DFT results

Crystal	Space group	Case	experimental value	Method	Remark	Result
rock salt BrK	-	-	shear modulus = 7.9 GPa (rock salt, single crystal, 300 K, Hill average of single-crystal constants, ultrasonic pulse), Young's modulus = 26.9 GPa (cubic, single crystal), C11 = 35 GPa (NaCl type, single crystal), C12 = 5.8 GPa (cubic, single crystal, 298 K), C44 = 5.1 GPa (rock-salt, single crystal, 293 K), Poisson's ratio = 0.3 (rocksalt)	DFT (PBEsol)	-	Voigt–Reuss–Hill shear modulus 8.15 GPa; E_Hill 20.81 GPa; elastic stiffness constant C11 36.90 GPa; elastic stiffness constant C12 4.79 GPa; elastic stiffness constant C44 4.99 GPa; ν_VRH 0.276
KCd2InSe4	I-42m	+3% biaxial strain in the (001) plane	-	WC	doubtful: it relaxed to a cell whose proportions differ from the given one's by over 8%	V/N 28.9 Å^3/atom
LiScTe2	P-3m1	-	-	MACE-MPA-0 (machine-learned potential)	-	ΔEf -1.22 eV per atom
ZrVW2	P4/mmm	-	-	HSE06 hybrid DFT	-	lowest zone-centre optic mode frequency (negative when imaginary) 76.29 cm⁻¹
PbSe4Sr3	#123	+0.5% biaxial strain in the (001) plane	-	r²SCAN+rVV10	-	V/N 30.3 Å^3/atom
TaVNbRu	Imma	-	-	optPBE-vdW	-	ΔEf -0.21 eV per atom
CaGeSiZn2	#63	-	-	PET-MAD-S 1.6 (machine-learned potential)	-	V/N 18.5 Å^3/atom
Cu5In	C2/m	-	-	DFT (PBEsol)	-	Cu-site bond length averaged over the 12 nearest neighbours 2.629 Å
Mo2N2RuTi	#44	-	-	SevenNet-0 (machine-learned potential)	-	Voigt–Reuss–Hill shear modulus 62.06 GPa; E_Hill 168.8 GPa; ν_VRH 0.359; longitudinal wave velocity of the polycrystalline aggregate 5.774 km s⁻¹; speed of sound (shear waves, polycrystal) 2.704 km s⁻¹; Debye temperature from elastic constants 395.6 K
Hg2MgS4Zn	#121	-	-	PET-OMAD-S (machine-learned potential)	-	bulk modulus B0 62 GPa
CoPt8	#139	at 15 GPa	-	r2SCAN meta-GGA	-	spin polarisation in the vicinity of the Fermi level -18.45 %
KRhF6	R-3	at 20 GPa	-	r2SCAN meta-GGA	-	net spin moment 0.25 μ_B/atom
S2Se2TeTi	#2	-	-	DFT-LDA	-	density of states N(E) averaged over approximately EF ± 0.4 eV 0.318 states/eV per atom
KNa2SSbSe3	#8	-	-	DFT (PBEsol)	without LO-TO splitting	maximum zone-center phonon frequency (no LO-TO splitting) 358 cm⁻¹
InRb2S4Sc	#164	-	-	r2SCAN meta-GGA	without LO-TO splitting	maximum zone-center phonon frequency (no LO-TO splitting) 348 cm⁻¹
Sc2HfO2	Immm	-	-	MACE-MPA-0 (machine-learned potential)	-	ΔEf -2.32 eV per atom
GeN2OSi	#8	+1% biaxial strain in the (001) plane	-	HSE06 hybrid DFT	-	computed direct gap Eg,dir 5.427 eV
Mg2Zn3S4Te	R3m	+1.5% biaxial strain in the (0001) plane, other dimensions held	-	SevenNet-0 (machine-learned potential)	without LO-TO splitting	maximum zone-center phonon frequency (no LO-TO splitting) 362 cm⁻¹
KO6SrTi2	#123	-	-	DFT (PBEsol)	-	elastic stiffness constant C33 343.8 GPa; elastic stiffness constant C44 92.59 GPa; ν_VRH 0.249; longitudinal wave velocity of the polycrystalline aggregate 8.356 km s⁻¹; speed of sound (shear waves, polycrystal) 4.833 km s⁻¹; Debye temperature from elastic constants 700.1 K
1T-HfSe2	-	-	-	PET-OMat-S+D3(BJ) (machine-learned potential)	-	lowest zone-centre optic mode frequency (negative when imaginary) 88.44 cm⁻¹
Al2SeSn	#122	+3% biaxial strain in the (110) plane	-	HSE06 hybrid DFT	-	computed band-gap energy 1.17 eV
CrB-type BNi	-	-	-	DFT-LDA	-	density of states N(E) averaged over approximately EF ± 0.2 eV 0.273 states/eV per atom; ⟨vF⟩ 4.901 10⁵ m/s
AlCGaNY6	#216	-	-	MS-B86bl	-	density of states N(E) averaged over approximately EF ± 0.4 eV 0.299 states/eV per atom; alloy formation enthalpy from the Fm-3m parent compounds Y6AlGaN2 and Y6AlGaC2 -11.43 meV per atom
LuO6Sr2W	#12	-	-	r²SCAN+D3(BJ)-ATM	-	density of states N(E) averaged over approximately EF ± 0.2 eV 0.351 states/eV per atom
Pb3Se2Te	C2/c	-	-	DFT (PBEsol)	without LO-TO splitting	maximum zone-center phonon frequency (no LO-TO splitting) 130 cm⁻¹
As2GeSn	#122	on the lattice of ZnGeAs2	-	DFT (PBEsol)	-	density of states N(E) averaged over approximately EF ± 0.2 eV 0.760 states/eV per atom
SbS	P-3m1	-	-	rVV10	without LO-TO splitting	maximum zone-center phonon frequency (no LO-TO splitting) 256 cm⁻¹
moganite (O2Si)	-	+1.5% biaxial strain in the (010) plane, other dimensions held	unstrained O2Si (amorphous, fused quartz): refractive index = 1.46 (visible); unstrained O2Si (α-quartz, P3121): electronic permittivity = 2.4	r2SCAN meta-GGA	-	lowest zone-centre optic mode frequency (negative when imaginary) 57.53 cm⁻¹; mean clamped-ion dielectric constant 2.339; direction-averaged n(0) 1.529
PtSSe	#12	-	-	rVV10	-	lowest zone-centre optic mode frequency (negative when imaginary) 93.66 cm⁻¹
Pb3ZnSe4	P4/mmm	-	-	HISS	-	computed band-gap energy 0.62 eV
Al3SnTa4V4	#10	-	-	MACE-MPA-0 (machine-learned potential)	-	V/N 16.4 Å^3/atom
Ba3Y	Pmm2	-	-	r2SCAN meta-GGA	doubtful	⟨vF⟩ 2.064 10⁵ m/s